DFT results

Within TPSS, GaAl2SbAs2 (space group P1) is found to have a mixing energy relative to Al2GaSb3 and Al2GaAs3 in the R3 structure of 17.29 meV per atom.